DFT results

Within AM05, In<sub>2</sub>S<sub>3</sub> in R-3c, #167 (+1% axial strain along [11-20] at fixed cross-section) is found to have a calculated energy gap of 0.3 eV. In experiments on unstrained In2S3 (β, I41/amd), the band gap is 2.0 eV (direct).
Within MGGAC, Cu<sub>2</sub>HgGeS<sub>4</sub> in Ama2, #40 is found to have a calculated energy gap of 0.0 eV. Measurements on Cu2HgGeS4 (high-temperature orthorhombic, Pmn21) find a band gap of 1.6 eV.